Calculated properties

We ran PBEsol on IrSiS (space group P21/c) and found that its lowest ω_opt(Γ) (< 0 if imaginary) is 116.6 cm-1, its one-third of the trace of the high-frequency dielectric tensor is 14.87, its average lattice thermal conductivity at 300 K is 33.31 W/m-K, its mean κ_lat of the monoisotopic crystal at T = 300 K is 33.70 W/m-K and its directionally averaged long-wavelength refractive index is 3.856.
We ran PBEsol on TiCu2 intermetallic (space group P6/mmm) and found that its C13 is 82.87 GPa, its C33 is 257.3 GPa, its C44 is 43.55 GPa, its orientationally averaged unscreened plasma frequency is 5.142 eV, its intraband plasma energy for polarisation parallel to the basal plane is 4.562 eV and its c-axis Drude plasma frequency is 6.140 eV.
When MgLaCu2 intermetallic (space group P63/mmc) is calculated with r2SCAN, the density of states within about 0.2 eV of the Fermi energy is 0.713 states/eV per atom.
We ran vdW-DF3-opt2 on Hf2ZrRh intermetallic (space group P4/mmm) and found that its density of states within about 0.2 eV of the Fermi energy is 0.907 states/eV per atom and its ⟨v_F⟩ is 3.588 10⁵ m/s.
We ran r2SCAN on CaZrIr2 intermetallic (space group P4/mmm) (remark: doubtful) and found that its density of states within about 0.2 eV of the Fermi energy is 0.366 states/eV per atom and its ⟨v_F⟩ is 5.636 10⁵ m/s.
When Ra3Sr3S2O4 (space group P-1) is calculated with PBEsol, the lowest ω_opt(Γ) (< 0 if imaginary) is -40.93 cm-1, the one-third of the trace of the high-frequency dielectric tensor is 4.593 and the directionally averaged long-wavelength refractive index is 2.143.
We ran PBEsol on zinc-blende BeS (space group F-43m) (-1% biaxial strain in the (111) plane) and found that its lowest ω_opt(Γ) (< 0 if imaginary) is 581.6 cm-1, its average lattice thermal conductivity at 300 K is 200.4 W/m-K, its lattice thermal conductivity κ_⊥ (normal to c) at 300 K is 200.8 W/m-K, its phonon thermal conductivity along the c-axis at 300 K is 199.6 W/m-K and its mean κ_lat of the monoisotopic crystal at T = 300 K is 225.0 W/m-K.
We ran r2SCAN on Pd2InHf (space group P4/mmm) and found that its density of states within about 0.2 eV of the Fermi energy is 0.471 states/eV per atom and its ⟨v_F⟩ is 4.511 10⁵ m/s.
We ran r2SCAN on K2TlCl3 (potassium thallium chloride) (space group Immm) (+1.5% biaxial strain in the (100) plane, other dimensions held) (remark: without LO-TO splitting) and found that its highest Γ-point phonon frequency is 139 cm-1.
We ran PBEsol on In5GaAs4Sb2 (space group C222) and found that its bulk modulus is 52 GPa.
When In7N3Sb4 (space group R3) (at 4 GPa) is calculated with HISS+SOC, the mean atomic volume is 22.8 Å3/atom.
We ran r2SCAN on Zr8Si3Ge (space group P422) and found that its lowest ω_opt(Γ) (< 0 if imaginary) is 135.9 cm-1.